At the DFT (r2SCAN) level, La4Ir3 (I-43d, No. 220) shows a states at the Fermi level of 0.67 per eV per atom.

According to DFT (r2SCAN), FeRh6Pd (P4/mmm, No. 123) has a states at the Fermi level of 1.30 per eV per atom.

According to DFT (r2SCAN), SrFe5P3 (Cmcm, No. 63) has a states at the Fermi level of 0.50 per eV per atom.

According to DFT (r2SCAN), La2MnNi2 (Immm, No. 71) has a states at the Fermi level of 0.77 per eV per atom.